Calculations on an YTaO₄(001) slab (P2₁/c, monoclinic) (thickness t = 11.3 Å) with PBE yield an E_surf of 0.98 J m-2.
With r²SCAN, we obtain for a PdAuSn₂(101̄0) slab (P3̄m1, trigonal) (thickness t = 11.0 Å) (remark: doubtful: it includes the strain energy of another functional's geometry) an E_surf of 0.80 J m-2.
With PET-OMAD-S (machine-learned potential), we obtain for a TaNbAsP(100) slab (Imm2, orthorhombic) (thickness t = 8.4 Å) an E_surf of 2.55 J m-2.
With LDA, we obtain for a PtGe₂(010) slab (Pnnm, orthorhombic) (thickness t = 12.4 Å) (remark: doubtful: it includes the strain energy of another functional's geometry) an E_surf of 1.38 J m-2.
With PET-OMat-S (machine-learned potential), we obtain for a Ti₂CoNiSi₂(100) slab (Pmn2₁, orthorhombic) (thickness t = 5.5 Å) an E_surf of 2.39 J m-2.
Calculations on an ordered W₀.₅Mo₀.₅(010) slab (Cmmm, orthorhombic) (thickness t = 6.7 Å) with PBE yield an E_surf of 3.16 J m-2.
With r²SCAN+rVV10, we obtain for a ScVB₂(010) slab (P2₁/m, monoclinic) (thickness t = 7.6 Å) (remark: doubtful: it includes the strain energy of another functional's geometry) an E_surf of 2.89 J m-2.
Calculations on an ordered GaP₀.₅Sb₀.₅(100) slab (Pmn2₁, orthorhombic) (thickness t = 6.2 Å) with MACE-MPA-0+D3(BJ) (machine-learned potential) yield an E_surf of 0.64 J m-2.
With PBEsol, we obtain for the (10-10) surface of MgZnSe2 (R-3m) (6.6 Å film) an E_surf of 0.52 J m-2.
With SevenNet-l3i5 (machine-learned potential), we obtain for an AgCrS₂(112̄0) slab (R3m, rhombohedral) (thickness t = 5.2 Å) an E_surf of 0.50 J m-2.
With r²SCAN, we obtain for a FeSi-type CrSi(001) slab (thickness t = 6.8 Å) (remark: doubtful) an E_surf of 2.27 J m-2.
With PET-OMat-S (machine-learned potential), we obtain for a TiWCP(112̄0) slab (R3m, rhombohedral) (thickness t = 9.4 Å) an E_surf of 1.92 J m-2.